First-principles data

HSE06 hybrid DFT gives YAl [Pm-3m] an average DOS within approximately ±0.4 eV of the Fermi level of 0.310 states/eV per atom.
DFT (PBEsol) predicts that GaInB₂Sb₄ [Amm2, No. 38] has a G_Hill of 32.95 GPa, an aggregate Young's modulus Y (VRH) of 84.69 GPa, a highest Γ-point phonon frequency of the simulation cell of 505.2 1/cm, a Poisson's ratio (Hill) of 0.285, a calculated Vickers hardness (empirical relation) of 4.975 GPa and a longitudinal wave velocity of the polycrystalline aggregate of 4.285 km/s.
HSE06 hybrid DFT gives rock-salt BaO [Fm-3m] (+1% biaxial strain in the (110) plane, other dimensions held) a mean nearest-neighbour (NN) spacing of 2.778 angstrom, a d_min(O–first shell) of 2.778 angstrom and a distance from O to its farthest first-shell neighbor of 2.792 angstrom.
optB88-vdW predicts that Cu2InAlTe2Se2 [P1] (remark: doubtful: it includes the strain energy of another functional's geometry) has an enthalpy of formation of -0.42 eV/atom.
DFT-LDA gives VMnGa [I4mm] (+1.5% uniaxial strain along [001]) an average DOS within approximately ±0.2 eV of the Fermi level of 1.028 states/eV per atom, an average Fermi velocity of 2.121 10⁵ m/s, an energy relative to the unstrained structure of 1.534 meV atom⁻¹ and an applied uniaxial stress (σ > 0 for tension) of 2.968 GPa.
DFT (PBEsol) predicts that Sc2CS [R3m] (+2% biaxial strain in the (0001) plane) has an energy relative to the unstrained structure of 10.43 meV atom⁻¹ and a half-trace of the in-plane stress tensor (compression negative) of 5.694 GPa.
rVV10 predicts that MoVSe₃Te [P3m1, No. 156] has a K_0 of 44 GPa.
MACE-MPA-0 (machine-learned potential) predicts that YC [Cmcm] (on the lattice of YB) (remark: without LO-TO splitting) has a highest phonon wavenumber at q = 0 (without LO–TO splitting) of 586 1/cm.
SevenNet-l3i5+D3(BJ) (machine-learned potential) gives Sr₂KAsO [P4/mmm, No. 123] a G_Hill of 27.16 GPa, an aggregate Young's modulus Y (VRH) of 68.05 GPa, a C11 of 83.81 GPa, a C12 of 31.52 GPa, a C13 of 17.53 GPa and a C33 of 112.8 GPa.
HSE06 hybrid DFT predicts that sodium lithium niobium sulfide (NaLiNb₂S₄) [P3̄m1, No. 164] has a V/N of 16.6 Å³ per atom.
MS-PBEl predicts that strontium copper oxide (Sr₂CuO₄) [I4/mmm, No. 139] has a V/N of 13.5 Å³ per atom.
r²SCAN0 gives vanadium tungsten oxide (V₂WO₈) [Cm, No. 8] a calculated band-gap energy of 3.69 eV.
SevenNet-l3i5 (machine-learned potential) predicts that AlPTe₃Se [P1, No. 1] (remark: without LO-TO splitting) has a highest phonon wavenumber at q = 0 (without LO–TO splitting) of 365 1/cm.
HSE06 hybrid DFT gives strontium lithium nitride (SrLiN) [I4mm, No. 107] a ρ of 3.776 g cm⁻³, a mean nearest-neighbour (NN) spacing of 2.054 angstrom, a cell length a of 3.744 angstrom, a lattice parameter c of 6.810 angstrom and a first-shell ⟨d⟩ at the Li site of 1.874 angstrom.
DFT (PBEsol) predicts that ErPdBi [F-43m] has a calculated band-gap energy of 0.00 eV.
SevenNet-0 (machine-learned potential) predicts that ilmenite-type PbCaO₃ [R3̄, No. 148] has a V/N of 15.0 Å³ per atom.